Simulation summary

tetragonal NiPt5 (P4/mmm, No. 123) by DFT-LDA (remark: doubtful: it includes the strain energy of another functional's geometry) -> formation energy -0.02 eV/atom
CuSnBi2 (I-42d) by DFT (PBEsol) -> formation energy 0.23 eV/atom
rhombohedral Bi2AsTe (R-3m, No. 166) by TM -> formation energy -0.07 eV/atom
tetragonal Pb2CdSnS4 (P4mm, No. 99) by PET-OMat-S (machine-learned potential) -> formation energy -0.49 eV/atom
tetragonal AgInGeS4 (I-4, No. 82) by hybrid DFT (HSE06) -> formation energy -0.48 eV/atom
trigonal FeCoAl (P3m1, No. 156) by RPA@PBEsol (remark: doubtful: it includes the strain energy of another functional's geometry) -> formation energy -0.27 eV/atom
Cd2Pb2SeTe3 (Amm2) by MACE-MPA-0 (machine-learned potential) -> formation energy -0.37 eV/atom
monoclinic Cu2HgAl2S5 (Cm, No. 8), Cm order with 53% unlike pairs by DFT (r2SCAN) (remark: doubtful: it includes the strain energy of another functional's geometry) -> formation energy -0.74 eV/atom
hexagonal Zr4SnC2Sb (P-6m2, No. 187) by DFT (r2SCAN) -> formation energy -0.92 eV/atom
orthorhombic ordered Cd0.5Zn0.5Se (Pna21, No. 33) by PET-MAD-S 1.6 (machine-learned potential) -> formation energy -0.81 eV/atom
orthorhombic SrCo3B (Imma, No. 74) by DFT (PBEsol) -> formation energy 0.03 eV/atom
orthorhombic Zr6AlGaN2 (Amm2, No. 38) by MS1 (remark: doubtful: it includes the strain energy of another functional's geometry) -> formation energy -1.08 eV/atom